Computed values

Compound & Symmetry & Theory & E$_f$ [eV per atom] \\
\hline
orthorhombic NaRh$_5$P$_3$ & #63 & DFT-r2SCAN & -0.60 \\
Pd2PtB & C2221 & DFT-r2SCAN & -0.26 \\
orthorhombic W$_2$NiPt$_3$ & #59 & DFT-r2SCAN & -0.25 \\
monoclinic Bi$_3$Sb$_2$Br$_2$F$_{13}$ & #9 & r2SCAN+D4 & -2.32 \\
triclinic Ag$_{15}$Cu$_8$Cd(PO$_4$)$_8$ & #1 & DFT-r2SCAN & -1.26 \\
orthorhombic Hf$_2$Pd$_4$Pt$_9$ & #65 & DFT-r2SCAN & -0.63 \\
tetragonal KCa$_2$Ni$_2$Ru$_4$Si$_2$P$_4$ & #139 & DFT-r2SCAN & -0.83 \\
rhombohedral cesium lead fluoride & #148 & DFT-HSE06 & -2.55 \\
tetragonal HgZn$_2$Be$_2$Te$_5$ & #119 & r2SCAN+rVV10 & -0.40 \\
orthorhombic Na$_2$CuVS$_4$ & #70 & r2SCAN+rVV10 & -1.04 \\
rhombohedral ScNi$_3$Cu$_2$ & #160 & DFT-r2SCAN & -0.25 \\
tetragonal Ba$_5$Hf$_4$TaN$_{10}$ & #85 & r2SCAN+rVV10 & -1.57 \\
trigonal LiLa$_2$S$_3$ & #164 & DFT-r2SCAN & -2.18 \\
tetragonal BeAlVO$_4$ & #91 & DFT-r2SCAN & -2.91 \\
orthorhombic Y$_2$TeO$_6$ & #19 & DFT-HSE06 & -2.64 \\
pyrochlore Pt$_2$In$_2$O$_7$ & - & DFT-r2SCAN & -1.29 \\
cubic MoNi$_{20}$Zn$_2$B$_6$ & #225 & DFT-r2SCAN & -0.26 \\
rhombohedral HfVO$_3$ & #148 & DFT-r2SCAN & -3.10 \\
hexagonal Sr$_5$In$_2$Al$_3$Sn & #187 & DFT-r2SCAN & -0.50 \\
rhombohedral Si$_2$AsH$_4$ & #148 & r2SCANh & -0.02 \\
monoclinic Ba$_{23}$YBiTh$_7$S$_{56}$ & #8 & r2SCAN+rVV10 & -1.98 \\
tetragonal Pd$_4$Ag$_4$Au & #139 & DFT-r2SCAN & -0.09 \\
rhombohedral Co$_2$Be$_3$ & #166 & DFT-r2SCAN & -0.14 \\
BaIrO3 & C2/c & DFT-r2SCAN & -1.79 \\